First-principles data

crystal & symmetry & case & functional & remark & result \\
\hline
PtPd3Mn4 & I4/mmm & -3.6% uniaxial strain along [100], other dimensions held & HSE06 hybrid DFT & - & density of states within about 0.4 eV of the Fermi level 0.253 states/eV per atom; largest spin moment on one atom 4.434 μB; energy relative to the unstrained cell 13.16 meV/atom; uniaxial stress, positive in tension -7.972 GPa \\
VMoCu2Al2 & P4mm & - & r2SCAN meta-GGA & - & density of states within about 0.4 eV of the Fermi level 0.469 states/eV per atom; highest zone-centre vibration of the computed cell 331.1 cm⁻¹; energy of mixing from VCuAl and MoCuAl in the P4/nmm structure -7.283 meV/atom \\
FeCoNiPt & Pmmm & - & MVS & - & density of states within about 0.4 eV of the Fermi level 0.653 states/eV per atom; spin polarisation near the Fermi level -62.69 %; largest spin moment on one atom 3.144 μB \\
Ti3GaC & Pm-3m & - & DFT (PBEsol) & - & density of states within about 0.4 eV of the Fermi level 0.648 states/eV per atom; shear modulus (Hill average) 106.2 GPa; Young's modulus (Hill average) 262.6 GPa; elastic constant C11 358.2 GPa; elastic constant C12 70.55 GPa; elastic constant C44 86.48 GPa \\
Ta-Ti-Co compound Ta$_2$TiCo$_9$ & P$\bar{3}$m1 & +3% biaxial (0001) strain at constant perpendicular cell length & HSE06 hybrid DFT & - & density of states within about 0.4 eV of the Fermi level 0.272 states/eV per atom; energy relative to the unstrained cell 38.79 meV/atom; mean in-plane stress, positive in tension 16.89 GPa \\
Zr3V2NbN6 & P3m1 & - & r2SCAN meta-GGA & - & density of states within about 0.4 eV of the Fermi level 0.577 states/eV per atom \\
Ba-Cd-Cu-Zn compound BaCdCu$_2$Zn & F222 & - & r2SCAN meta-GGA & - & density of states within about 0.4 eV of the Fermi level 0.514 states/eV per atom \\
Hf-Rh-Zn compound HfRh$_2$Zn & Immm & - & SOGGA11 & - & density of states within about 0.4 eV of the Fermi level 0.313 states/eV per atom \\
Zr-Pd-Al compound ZrPdAl & Imma & - & r2SCAN meta-GGA & doubtful: a missing or small moment may come from starting with too little spin, or none & density of states within about 0.4 eV of the Fermi level 0.903 states/eV per atom \\
Y6InBiCO & F-43m & - & BEEF-vdW & - & density of states within about 0.4 eV of the Fermi level 0.663 states/eV per atom; energy of mixing from Y6InBiO2 and Y6InBiC2 in the Fm-3m structure -24.88 meV/atom \\
TiRu & Cmmm & - & optB88-vdW & - & density of states within about 0.4 eV of the Fermi level 0.871 states/eV per atom \\
Fe9Zn2Cd & Cmmm & - & DFT (PBEsol) & doubtful & density of states within about 0.4 eV of the Fermi level 1.015 states/eV per atom; spin polarisation near the Fermi level -0.07 %; shear modulus (Hill average) 98.34 GPa; Young's modulus (Hill average) 250.1 GPa; highest zone-centre vibration of the computed cell 279.5 cm⁻¹; largest spin moment on one atom 1.825 μB \\
Sc6As2PSe3 & C2/m & - & BEEF-vdW & - & density of states within about 0.4 eV of the Fermi level 0.450 states/eV per atom \\
Mg-Sc-Co-Ni compound MgScCo$_3$Ni & R3m & - & vdW-DF2 & - & density of states within about 0.4 eV of the Fermi level 0.970 states/eV per atom; spin polarisation near the Fermi level -44.85 %; largest spin moment on one atom 1.222 μB \\
Ti-Nb-V-Bi compound Ti$_3$NbV$_2$Bi$_2$ & I4mm & - & HSE06 hybrid DFT & - & density of states within about 0.4 eV of the Fermi level 0.602 states/eV per atom; highest zone-centre vibration of the computed cell 268.7 cm⁻¹; energy of mixing from Ti2VBi and Nb2VBi in the P4/mmm structure -9.417 meV/atom \\
Mg-La-Pd compound Mg$_2$LaPd$_2$ & Fmmm & - & optB88-vdW & - & density of states within about 0.4 eV of the Fermi level 0.529 states/eV per atom \\
Nb4Ni4SiGe3 & I4mm & +1.5% uniaxial strain along [110], other dimensions held & optB88-vdW & - & density of states within about 0.4 eV of the Fermi level 0.735 states/eV per atom \\
yttrium zirconium antimonide YZrSb$_2$ & C2/m & - & DFT (PBEsol) & - & density of states within about 0.4 eV of the Fermi level 0.476 states/eV per atom \\
CsSbN & C2/m & - & r2SCAN meta-GGA & - & density of states within about 0.4 eV of the Fermi level 0.614 states/eV per atom; highest zone-centre vibration of the computed cell 2040 cm⁻¹ \\
Mg2CdIr9 & Imm2 & - & HSE12 & - & density of states within about 0.4 eV of the Fermi level 0.337 states/eV per atom; energy of mixing from MgIr3 and CdIr3 in the Imm2 structure -8.311 meV/atom \\
barium calcium nitride BaCaN$_4$ & C2 & - & optB88-vdW & - & density of states within about 0.4 eV of the Fermi level 0.494 states/eV per atom \\
Li-Ca-Ru-Ga compound LiCaRuGa$_3$ & R3m & - & r²SCAN+SOC & - & density of states within about 0.4 eV of the Fermi level 0.482 states/eV per atom; energy of mixing from Ca2RuGa3 and Li2RuGa3 in the R-3m structure 0.157 meV/atom \\
Hf-Ti-Pd compound Hf$_3$TiPd$_2$ & P4mm & - & HSE06 hybrid DFT & - & density of states within about 0.4 eV of the Fermi level 0.545 states/eV per atom \\
Au-Ag-Sn compound AuAgSn$_4$ & P4/mmm & - & WC & - & density of states within about 0.4 eV of the Fermi level 0.476 states/eV per atom \\